DFT results

Within LAK on r²SCAN geometries, a Zn atom (bonded to 4 O; 3.97 Å from the defect) at interstitial H (charge +1; as a hydroxyl; nearest metals In at 2.6 Å, In at 2.6 Å, Zn at 2.8 Å, Ga at 3.0 Å and Ga at 3.0 Å) in a-InGaZnO4 at a low density of 5.53 g/cm³ (remark: such values missed their lab check; a learned potential made the glass) is found to have a ⁶⁷Zn C_Q of 23.7 MHz.